First-principles data

Ge(SO4)2 [C2/c] was studied in Boltzmann equation in r2SCAN+rVV10, where its wave-like tunneling fraction of the lattice thermal conductivity at room temperature from the Boltzmann transport equation with r2SCAN equals 7.74 %, its max-to-min anisotropy ratio of the phonon thermal conductivity at room temperature from r²SCAN BTE calculations equals 9.27, its κ_lat along the lowest-conductivity axis (T = 300 K, BTE, r²SCAN) equals 0.72 W/m-K, its mean ratio of phonon line width to phonon frequency at room temperature (DFT-BTE, r2SCAN) equals 2.72 % and its direction-averaged lattice thermal conductivity κ_L at room temperature from dispersion-corrected r2SCAN equals 2.82 W/m-K. the GaHf4N2(10-10) surface [P63/mmc] was studied in r2SCAN, where its surface energy σ equals 1.90 J/m². O7Ta2Th [Imma] was studied in r2SCAN+rVV10, where its volumetric mass density equals 8.14 g cm⁻³, its energy above the convex hull of competing phases equals 111 meV per atom and its energy of cohesion equals 7.67 eV atom⁻¹. Within HSE06, BiCa2H2 [I4/mmm] is found to have a theoretical bandgap energy of 0.00 eV. Within r2SCAN, CHf2Sn MAX phase is found to have a ξ_clean (r²SCAN) of 1619 nm, a defect-free London length λ_L with the r2SCAN functional of 44 nm, a λ⟨ω²⟩ (r2SCAN) of 345 meV² and an electron-phonon-coupling-weighted log-average phonon energy of 17.8 meV. C3Nb2Zr2 [C2/m] was studied in r2SCAN, where its ρ(300 K) for 8 nm × 8 nm wire (r2SCAN, SOC-corrected where applicable) equals 28.3 μΩ·cm, its r2SCAN Drude scattering time τ of electrons at room temperature, including any SOC correction equals 16.5 fs, its Ziman resistivity ρ_e-ph at T = 77 K (r²SCAN plus SOC correction, if any) equals 1.67 μΩ·cm, its plasma frequency (r2SCAN, with any SOC correction) equals 3.81 eV, its d ln ρ_e-ph/dT at room temperature (r2SCAN, SOC-corrected where applicable) equals 0.458 % per K and its r2SCAN electrical resistivity anisotropy ratio (max/min, including any SOC correction) equals 2.31. N6Ti3W [Cmc21] (temperature: 300, grain: 20, mass of: Ti, mass: 91.2) was studied in Boltzmann equation in r2SCAN, with Ti's mass set to 91.2, where its average lattice thermal conductivity at room temperature for a grain size of 20 nm (BTE, r2SCAN, atomic mass of one element modified) equals 2.71 W/m-K. Within r2SCAN, Li6O6U [R-3m] is found to have a formation energy of -2.57 eV atom⁻¹. Within Ziman's formula (on r2SCAN's electron-phonon coupling, with PBEsol's spin-orbit correction), GeSc5Te4 [I4/m] is found to have a d ln ρ_e-ph/dT at room temperature (r2SCAN, SOC-corrected where applicable) of 0.360 % per K. Within r2SCAN, C2HfZr2 [C2/c] is found to have a percentage of the positive CTE contribution offset by negative-Grüneisen modes at room temperature (r2SCAN) of 0.00 % and an orientationally averaged coefficient of linear thermal expansion α_L at room temperature from fully quasiharmonic r²SCAN calculations of 5.6 ppm/K. the CuSi4Zr2(061) surface [Cmcm] was studied in r2SCAN+rVV10, where its surface energy σ equals 1.89 J/m². The (10-3) surface of GeSb3Te6 [P21/m] was studied in r2SCAN+rVV10, where its surface energy σ equals 0.22 J/m². Cu2CdO4 [I41/a] was studied in AMSET (on r2SCAN+U's bands), where its electron mobility in the photodiode equals 21.8 cm²/(V s) and its hole mobility in the photodiode equals 7.0 cm²/(V s). Within G0W0 with spin-orbit coupling, Lu3O7Ta [C2221] is found to have a theoretical bandgap energy of 5.50 eV. Within r2SCAN, quasi-harmonic to first order, Nb2Pt [P42/mnm] is found to have a direction-averaged linear expansion coefficient α_L(300 K) computed with the r2SCAN functional of 7.1 ppm/K, a linear thermal expansivity α averaged from 300 K to 1000 K using the r2SCAN meta-GGA of 7.4 ppm/K, an average Grüneisen parameter at room temperature (r2SCAN) of 2.02 and a thermal pressure coefficient αK_T at room temperature calculated with r²SCAN of 4.80 MPa/K. Within ensemble Monte Carlo (on r2SCAN's valleys corrected by HSE06), Ruddlesden-Popper Ba2O4Sn (bands: hse06, direction: fastest, kelvin: 228, field: 300, length: 50) is found to have a μ_e along the field (Monte Carlo, 228 K) of 150 cm²/(V s).